According to r²SCAN+U, Ba4Fe3O7 in Imm2, No. 44 has a maximum atomic magnetic moment μ_max of 3.37 μB, a magnetization of 0.00 T and an E(lowest non-FM order) − E(FM) of -43 meV per magnetic atom.
At the r²SCAN+U level, NiMo2O6 in P42/mnm, No. 136 shows a maximum atomic magnetic moment μ_max of 1.67 μB.
At the r2SCAN level, NaAg2F6 in C2/c, No. 15 shows a maximum atomic magnetic moment μ_max of 0.42 μB, a magnetization of 0.00 T and an E(lowest non-FM order) − E(FM) of -8 meV per magnetic atom.
According to r2SCAN, Ce2SbO2 in I4/mmm has a maximum atomic magnetic moment μ_max of 0.65 μB, a magnetization of 0.16 T, a modulus of the electron spin polarization P(EF) of 75 % and an E(lowest non-FM order) − E(FM) of 4 meV per magnetic atom.
According to r²SCAN+U+rVV10, MnNbI6 in P-31m (remark: the magnetic order is undecided) has a maximum atomic magnetic moment μ_max of 4.54 μB, a magnetization of 0.16 T and an E(lowest non-FM order) − E(FM) of 0.4 meV per magnetic atom.
At the r²SCAN+U level, CsCrF6 in R-3, No. 148 (remark: the magnetic order is undecided) shows a maximum atomic magnetic moment μ_max of 0.87 μB, a magnetization of 0.09 T and an E(lowest non-FM order) − E(FM) of 0.0 meV per magnetic atom.
According to r²SCAN+rVV10, Cs2AgMnCl6 in Fm-3m, No. 225 has a maximum atomic magnetic moment μ_max of 3.93 μB, a magnetization of 0.18 T, a modulus of the electron spin polarization P(EF) of 100 % and an E(lowest non-FM order) − E(FM) of 69.9 meV per magnetic atom.
At the r²SCAN+D3 level, GdTeBr in Pmmn, No. 59 shows a maximum atomic magnetic moment μ_max of 6.99 μB, a magnetization of 0.00 T and an E(lowest non-FM order) − E(FM) of -4 meV per magnetic atom.
At the HSE06 level, Cs2MnP2O7 in Cm, No. 8 shows a maximum atomic magnetic moment μ_max of 4.20 μB, a magnetization of 0.00 T and an E(lowest non-FM order) − E(FM) of -3 meV per magnetic atom.
At the PBEsol level, Cr2MnB4 in Immm, No. 71 shows a maximum atomic magnetic moment μ_max of 1.23 μB, a magnetization of 0.26 T, a modulus of the electron spin polarization P(EF) of 1 % and an E(lowest non-FM order) − E(FM) of 17 meV per magnetic atom.
At the r2SCAN level, AlCrO2 in R-3m shows a maximum atomic magnetic moment μ_max of 2.87 μB, a magnetization of 0.00 T, a modulus of the electron spin polarization P(EF) of 0.0 % and an E(lowest non-FM order) − E(FM) of -429 meV per magnetic atom.
At the r²SCAN+U level, MnWCl5 in P-6 shows a maximum atomic magnetic moment μ_max of 4.33 μB, a magnetization of 0.00 T and an E(lowest non-FM order) − E(FM) of -200 meV per magnetic atom.
At the r2SCAN level, Ac2Cu2O5 in Pbam, No. 55 shows a maximum atomic magnetic moment μ_max of 0.52 μB, a magnetization of 0.00 T and an E(lowest non-FM order) − E(FM) of -33 meV per magnetic atom.
At the r²SCAN+U level, Li3Ni2Fe3O8 in Immm, No. 71 shows a maximum atomic magnetic moment μ_max of 3.92 μB, a magnetization of 0.00 T and an E(lowest non-FM order) − E(FM) of -158 meV per magnetic atom.
At the r²SCAN+rVV10 level, ZnMnO2(OH)2 in Pm, No. 6 shows a maximum atomic magnetic moment μ_max of 2.43 μB, a magnetization of 0.00 T and an E(lowest non-FM order) − E(FM) of -4 meV per magnetic atom.
According to r2SCAN, KFe2Co2As4 in P2/m, No. 10 (remark: the magnetic order is undecided) has a maximum atomic magnetic moment μ_max of 2.52 μB, a magnetization of 0.00 T and a modulus of the electron spin polarization P(EF) of 0.0 %.
According to r2SCAN, EuIr3B in Fd-3m has a maximum atomic magnetic moment μ_max of 6.55 μB, a magnetization of 0.83 T, a modulus of the electron spin polarization P(EF) of 42 % and an E(lowest non-FM order) − E(FM) of 20 meV per magnetic atom.
At the r²SCAN+rVV10 level, Be2CrO4H in P-3m1 shows a maximum atomic magnetic moment μ_max of 2.30 μB, a magnetization of 0.00 T and an E(lowest non-FM order) − E(FM) of -137 meV per magnetic atom.
According to r²SCAN+U, CsCoFeO4 in P63, No. 173 has a maximum atomic magnetic moment μ_max of 3.55 μB, a magnetization of 0.00 T and an E(lowest non-FM order) − E(FM) of -580 meV per magnetic atom.
At the r2SCAN level, Fe2MoO4 in Pma2 shows a maximum atomic magnetic moment μ_max of 3.45 μB, a magnetization of 0.02 T and a modulus of the electron spin polarization P(EF) of 57 %. When Fe2MoO4 (inverse spinel, Fd-3m) is measured, the saturation moment per atom is 0.0257 μB (0 K).
At the r²SCAN+U level, VF3 in Cmcm, No. 63 shows a maximum atomic magnetic moment μ_max of 1.54 μB, a magnetization of 0.39 T and an E(lowest non-FM order) − E(FM) of 3 meV per magnetic atom.
According to r²SCAN+U, Na2NiF5 in C2/c, No. 15 has a maximum atomic magnetic moment μ_max of 0.92 μB, a magnetization of 0.00 T and an E(lowest non-FM order) − E(FM) of -19.5 meV per magnetic atom.
According to r2SCAN, LiMnF4 in I41md, No. 109 has a maximum atomic magnetic moment μ_max of 3.25 μB, a magnetization of 0.70 T and an E(lowest non-FM order) − E(FM) of 2.8 meV per magnetic atom.
At the r2SCAN level, Ta6Co16Si7 G phase shows a maximum atomic magnetic moment μ_max of 1.11 μB, a magnetization of 0.00 T, a modulus of the electron spin polarization P(EF) of 0.0 % and an E(lowest non-FM order) − E(FM) of -8 meV per magnetic atom.
According to r²SCAN+rVV10, TlCoMn3O8 in R3m, No. 160 (remark: the magnetic order is undecided) has a maximum atomic magnetic moment μ_max of 2.52 μB and an E(lowest non-FM order) − E(FM) of 0.0 meV per magnetic atom.
According to r²SCAN+rVV10, Mn2NiBe in P4mm, No. 99 (remark: the magnetic order is undecided) has a maximum atomic magnetic moment μ_max of 3.52 μB, a magnetization of 0.25 T and a modulus of the electron spin polarization P(EF) of 28 %.
At the PBE level, Fe2F7 in Imma, No. 74 shows a maximum atomic magnetic moment μ_max of 3.84 μB, a magnetization of 0.08 T and an E(lowest non-FM order) − E(FM) of -125 meV per magnetic atom.
At the r²SCAN+U level, Li3Cr2O5 in P-1, No. 2 shows a maximum atomic magnetic moment μ_max of 2.33 μB, a magnetization of 0.00 T and an E(lowest non-FM order) − E(FM) of -11 meV per magnetic atom.
According to r²SCAN+U, MgNiTc2O6 in R3, No. 146 has a maximum atomic magnetic moment μ_max of 1.66 μB, a magnetization of 0.22 T and an E(lowest non-FM order) − E(FM) of -119 meV per magnetic atom.
At the r²SCAN+U level, NaV2Cl6 in R3, No. 146 shows a maximum atomic magnetic moment μ_max of 2.44 μB, a magnetization of 0.29 T and an E(lowest non-FM order) − E(FM) of 7 meV per magnetic atom.
According to r2SCAN, GdAuSi in P-6m2, No. 187 has a maximum atomic magnetic moment μ_max of 7.14 μB, a magnetization of 1.34 T, a modulus of the electron spin polarization P(EF) of 15 % and an E(lowest non-FM order) − E(FM) of 15 meV per magnetic atom.
According to r2SCAN, Tm5NiAl2 in I4/mcm, No. 140 (remark: 4f moments left out; the magnetic order is undecided) has a maximum atomic magnetic moment μ_max of 0.08 μB, a magnetization of 0.06 T, a modulus of the electron spin polarization P(EF) of 14 % and an E(lowest non-FM order) − E(FM) of 2 meV per magnetic atom.